Computed values

## reaction Ru(cymene)(chd)* → Ru(cyclo[C(CH(CH2)(CH3))CHCHC(CH3)CHCH])(chd)* + H* on Ru(10-15) precovered with 11.8 H per nm², 1.69 nm² cell, chd: 1,3-cyclohexadiene, cymene: p-cymene
harmonic transition-state theory on optB88-vdW//rev-vdW-DF2 results
remark: the same calculation in rev-vdW-DF2 missed its lab check on clean surfaces' barriers; an adsorbate's ring lies on the surface, and has nearly left its metal; an adsorbed state may be short-lived; it may split as it lands; the barrier may be far too high, as the path may not begin at the reactant's lowest pose; may be too fast, as any rise to the separated fragments isn't counted
log10 of the forward rate constant in s⁻¹ at 200 °C: 0.0
log10 of the forward rate constant in s⁻¹ at 300 °C: 2.1
log10 of the forward rate constant in s⁻¹ at 400 °C: 3.5

## loss of one O atom from adsorbed CF₃C(O)O to the Rh(100) surface, leaving CF₃CO* and O*
harmonic transition-state theory on r2SCAN+rVV10//rev-vdW-DF2 results
remark: the same calculation in rev-vdW-DF2 missed its lab check on barriers
log10 of the forward rate constant in s⁻¹ at 200 °C: 5.3
log10 of the forward rate constant in s⁻¹ at 300 °C: 6.5
log10 of the forward rate constant in s⁻¹ at 400 °C: 7.3
base-10 logarithm of the per-site reverse rate constant in s⁻¹ at 300 °C and unit coverages: 2.2

## elementary step AlHCl* → AlCl* + H* on the Al/Cu-terminated η2-CuAl(001) surface, with cell axes ordered b < c < a
harmonic transition-state theory on r2SCAN+rVV10//rev-vdW-DF2 results
remark: the same calculation in rev-vdW-DF2 missed its lab check on barriers
log10 of the forward rate constant in s⁻¹ at 200 °C: 5.1
log10 of the forward rate constant in s⁻¹ at 300 °C: 6.4
log10 of the forward rate constant in s⁻¹ at 400 °C: 7.4
base-10 logarithm of the per-site reverse rate constant in s⁻¹ at 300 °C and unit coverages: 9.4

## reaction Ru(acac)2(CO)2* → Ru(CH3C(O)CC(CH3)O)(acac)(CO)2* + H* on Al-terminated RuAl(100) precovered with 1.9 CH3CH(CH2)CH3 per nm², 1.61 nm² cell, acac: acetylacetonate
harmonic transition-state theory on r2SCAN+rVV10//rev-vdW-DF2 results
remark: the same calculation in rev-vdW-DF2 missed its lab check on clean surfaces' barriers; may be too fast, as any rise to the separated fragments isn't counted
log10 of the forward rate constant in s⁻¹ at 200 °C: 1.2
log10 of the forward rate constant in s⁻¹ at 300 °C: 3.2
log10 of the forward rate constant in s⁻¹ at 400 °C: 4.6